DFT results

- a-GaZnO (Ga:Zn = 1:5), Zn atom (bonded to 4 O; 3.52 Å from the defect) at interstitial H (charge +1; as a hydroxyl; nearest metals Ga at 2.3 Å, Zn at 2.6 Å, Ga at 2.7 Å, Zn at 2.9 Å and Zn at 3.1 Å): HSE06 on r²SCAN geometries (remark: such values missed their lab check; a learned potential made the glass) QCC C_Q for Zn-67 27.5 MHz
- low-density a-InGaZnO4 model with ρ = 5.53 g·cm⁻³, Zn atom (bonded to 4 O at 1.92 to 2.03 Å), non-defective cell, melt-quench realization 3: HSE06 on r²SCAN geometries (remark: such values missed their lab check; a learned potential made the glass; the sign means little, as η is near 1) QCC C_Q for Zn-67 -15.3 MHz
- a-InGaZnO (In:Ga:Zn = 2:1:1), Zn atom (bonded to 4 O; 2.83 Å from the defect) at an O vacancy (charge 0; the missing O was bonded to 1 In, 1 Ga and 2 Zn; nearest metals In at 1.5 Å, Ga at 1.8 Å, Zn at 1.8 Å, Zn at 2.8 Å and Ga at 3.7 Å): r2SCAN meta-GGA (remark: such values missed their lab check; a learned potential made the glass) QCC C_Q for Zn-67 -22.1 MHz, quadrupolar asymmetry parameter η_Q 0.79
- a-InZnO (In:Zn = 1:1), Zn atom (bonded to 4 O; 3.55 Å from the defect) at an O vacancy (charge 0; the missing O was bonded to 1 In and 3 Zn; nearest metals In at 1.5 Å, Zn at 1.7 Å, Zn at 2.4 Å, Zn at 2.4 Å and In at 3.4 Å): r2SCAN meta-GGA (remark: such values missed their lab check; a learned potential made the glass) QCC C_Q for Zn-67 20.5 MHz, quadrupolar asymmetry parameter η_Q 0.82
- a-InGaZnO (In:Ga:Zn = 1:1:4), Zn atom (bonded to 4 O; 2.62 Å from the defect) at interstitial H (charge -1; as H on metal; nearest metals Zn at 1.7 Å, Zn at 1.8 Å, Zn at 2.4 Å, Zn at 2.6 Å and Zn at 2.6 Å): r2SCAN meta-GGA (remark: such values missed their lab check; a learned potential made the glass; usually not the lowest form at this charge) QCC C_Q for Zn-67 13.2 MHz, quadrupolar asymmetry parameter η_Q 0.47
- a-InGaZnO (In:Ga:Zn = 1:2:1), Zn atom (bonded to 4 O; 3.75 Å from the defect) at interstitial H (charge +1; as a hydroxyl; nearest metals Zn at 2.3 Å, Ga at 2.5 Å, In at 2.7 Å, Zn at 2.8 Å and Ga at 3.0 Å): HSE06 on r²SCAN geometries (remark: such values missed their lab check; a learned potential made the glass; includes a lasting rearrangement of the glass) QCC C_Q for Zn-67 18.9 MHz
- a-InGaZnO (In:Ga:Zn = 5:1:6), Zn atom (bonded to 5 O at 1.96 to 2.19 Å), non-defective cell, melt-quench realization 2: HSE06 on r²SCAN geometries (remark: such values missed their lab check; a learned potential made the glass) QCC C_Q for Zn-67 -19.4 MHz
- a-InGaZnO (In:Ga:Zn = 1:1:2), Zn atom (bonded to 4 O at 1.92 to 2.03 Å), non-defective cell, melt-quench realization 4: HSE06 on r²SCAN geometries (remark: such values missed their lab check; a learned potential made the glass) QCC C_Q for Zn-67 18.0 MHz
- a-InGaZnO (In:Ga:Zn = 3:1:2), Zn atom (bonded to 4 O; 2.82 Å from the defect) at interstitial H (charge -1; as H on metal; nearest metals In at 1.8 Å, Zn at 1.8 Å, In at 2.8 Å, Zn at 2.8 Å and Zn at 3.0 Å): HSE06 on r²SCAN geometries (remark: such values missed their lab check; a learned potential made the glass; usually not the lowest form at this charge; includes a lasting rearrangement of the glass) QCC C_Q for Zn-67 -17.3 MHz
- a-InGaZnO (In:Ga:Zn = 2:2:1), Zn atom (bonded to 4 O; 3.10 Å from the defect) at interstitial H (charge +1; as a hydroxyl; nearest metals In at 2.3 Å, In at 2.6 Å, In at 2.7 Å, In at 2.7 Å and Ga at 3.0 Å): LAK on r²SCAN geometries (remark: such values missed their lab check; a learned potential made the glass; includes a lasting rearrangement of the glass) QCC C_Q for Zn-67 20.1 MHz
- a-InGaZnO (In:Ga:Zn = 4:2:3), Zn atom (bonded to 4 O; to 5 O without the defect; 2.32 Å from the defect) at an O vacancy (charge +2; the missing O was bonded to 2 In, 1 Ga and 1 Zn; nearest metals In at 2.0 Å, Zn at 2.3 Å, Ga at 2.3 Å, In at 2.7 Å and In at 3.4 Å): HSE06 on r²SCAN geometries (remark: such values missed their lab check; a learned potential made the glass; the structure isn't a minimum in HSE06) QCC C_Q for Zn-67 32.0 MHz
- a-GaZnO (Ga:Zn = 1:1), Zn atom (bonded to 4 O; 3.96 Å from the defect) at interstitial H (charge -1; as a hydroxyl; nearest metals Zn at 2.3 Å, Ga at 2.3 Å, Ga at 2.5 Å, Ga at 3.2 Å and Zn at 3.3 Å): LAK on r²SCAN geometries (remark: such values missed their lab check; a learned potential made the glass; it may ionize in a larger cell; metals trap two of the electrons, and in HSE06 such forms are almost never as stable as charge +1; includes a lasting rearrangement of the glass) QCC C_Q for Zn-67 34.6 MHz
- amorphous In-Zn oxide (In:Zn = 1:5), Zn atom (bonded to 4 O; 3.64 Å from the defect) at an O vacancy holding one H (charge +1; as H on metal; the missing O was bonded to 1 In and 4 Zn; nearest metals Zn at 1.8 Å, Zn at 2.2 Å, In at 2.2 Å, Zn at 2.6 Å and Zn at 2.7 Å): r2SCAN meta-GGA (remark: such values missed their lab check; a learned potential made the glass) QCC C_Q for Zn-67 -16.0 MHz, quadrupolar asymmetry parameter η_Q 0.60
- a-InGaZnO (In:Ga:Zn = 1:3:6), Zn atom (bonded to 5 O; to 4 O without the defect; 3.95 Å from the defect) at an O vacancy holding one H (charge -1; as H on metal; the missing O was bonded to 1 In, 1 Ga and 1 Zn; nearest metals Ga at 2.1 Å, Zn at 2.3 Å, Zn at 3.1 Å, In at 3.4 Å and Zn at 3.5 Å): LAK on r²SCAN geometries (remark: such values missed their lab check; a learned potential made the glass; it may ionize in a larger cell; metals trap two of the electrons, and in HSE06 such forms are almost never as stable as charge +1) QCC C_Q for Zn-67 -20.1 MHz
- amorphous Ga-Zn oxide (Ga:Zn = 1:2), Zn atom (bonded to 4 O; 3.71 Å from the defect) at interstitial H (charge -1; as a hydroxyl; nearest metals Zn at 2.3 Å, Zn at 2.4 Å, Ga at 2.6 Å, Ga at 2.6 Å and Ga at 2.9 Å): r2SCAN meta-GGA (remark: such values missed their lab check; a learned potential made the glass; metals trap two of the electrons, and in HSE06 such forms are almost never as stable as charge +1) QCC C_Q for Zn-67 -17.5 MHz, quadrupolar asymmetry parameter η_Q 0.80
- a-InZnO (In:Zn = 1:3), Zn atom (bonded to 4 O; 3.10 Å from the defect) at an O vacancy holding two H (charge 0; as two H on metals; the missing O was bonded to 1 In and 3 Zn; nearest metals Zn at 2.1 Å, Zn at 2.1 Å, Zn at 2.3 Å, In at 2.3 Å and Zn at 3.2 Å): HSE06 on r²SCAN geometries (remark: such values missed their lab check; a learned potential made the glass) QCC C_Q for Zn-67 23.4 MHz